Computed values

Crystal; Space group; System; Theory; Remark; Result
CuRh2Se4; I41/amd; neutral Se self-interstitial, 28-atom supercell, referenced to the pure elements; PET-OMat-S (machine-learned potential); -; formation enthalpy 1.89 eV
(11-20)-oriented InBP2 surface; R3m; 7.4 Å thin film; PBE; -; "⟨d_NN⟩ 2.096 Å; distance between the top and bottom atomic planes of the slab 6.597 Å; minimum nearest-neighbour distance 1.923 Å"
ordered TiTa0.5Nb0.5MoSi6; C2; -; PBEsol; -; "mass per unit volume 6.010 g/cm^3; ⟨d_NN⟩ 2.530 Å; lattice parameter along the a axis 9.374 Å; unit cell dimension b 12.99 Å; lattice parameter c 4.708 Å; cell angle beta (conventional cell) 120.0 °"
(100)-oriented TaWN2 surface; Imm2; 5.8 Å thin film; r2SCAN; doubtful: it includes the strain energy of another functional's geometry; surface energy per unit area 2.56 J m-2
Al2AsSb; Pmn21; -; PBE; doubtful; "orientationally averaged electronic relative permittivity ε_r,∞ 11.22; mean long-wavelength refractive index 3.350"
MoCSi; I4mm; As-on-C substitution, 1/9 substitution; r2SCAN+SOC; -; average DOS within approximately ±0.4 eV of the Fermi level 0.505 states/eV per atom
VWSi4; C2/m; (110) surface, 5.9 Å film; PBEsol; -; average DOS within approximately ±0.2 eV of the Fermi level 0.645 states/eV per atom
ordered YTa0.5Nb0.5O4; C2; neutral Y-site vacancy (site 1 of 2), 24-atom supercell, referenced to the pure elements; TPSS; doubtful: it includes the strain energy of another functional's geometry; formation enthalpy 14.73 eV
(0001)-oriented InCu3O2 surface; R-3m; 13.0 Å thin film; RPBE; doubtful: it includes the strain energy of another functional's geometry; surface energy per unit area -0.01 J m-2
ordered W0.5Mo0.5N; P3m1; neutral Mo-site vacancy (site 1 of 2), -2% biaxial (0001) strain, 32-atom supercell, elemental reference states; MACE-MPA-0 (machine-learned potential); -; formation enthalpy 0.84 eV
(0001)-oriented ScInO3 surface; R-3; 14.2 Å thin film; RPBE; -; ionization potential (IP) 5.95 eV
Sr2AgAuP2; P-6m2; neutral P-on-Ag antisite, 24-atom supercell, referenced to the pure elements; PBE; -; formation enthalpy 0.78 eV